DFT results

formula & symmetry & functional & result \\
\hline
MgZnSnO4(001) & #91 & r²SCAN & ionisation energy 6.34 eV \\
Ni2CoSe4 & #8 & r2SCAN+rVV10 & magnetization M 0.02 Bohr magnetons per atom \\